First-principles data

Calculations on double perovskite Ba2MnMoO6(100) surface (Fm-3m) (half a plane of Ba termination above O) with r²SCAN+U yield a scalar surface stress ½ Tr f (positive if tensile) of 1.9 N/m.